Computed values

H-terminated Si(100)-(2×1) (one H per dimer atom) vs. a-SiO₂ (4.1 OH/nm²), initial uptake of bis(2,4-dimethylpentadienyl)ruthenium with no inhibitor, precursor partial pressure 10 Pa
functional: transition-state theory on HSE06-D3(BJ)//r2SCAN+rVV10 (no better than guessing on published processes)
remark: r2SCAN+rVV10 missed its lab check on sticking probabilities; first steps on ideal surfaces, not a film's selectivity; one patch of a glass that a learned potential made; the limits are for a further step that takes 1 s or no time; the slab has a lower form; this approach missed its lab check on selectivity; uptake on H-terminated Si may be too low; uptake on SiO2 is rough
lower bound on log10 of the ratio of the uptake rate on H-terminated Si to that on SiO₂ at 150 °C: -13.2
upper bound of log₁₀ of the uptake rate on hydrogen-terminated silicon relative to SiO₂ at 150 °C: -4.2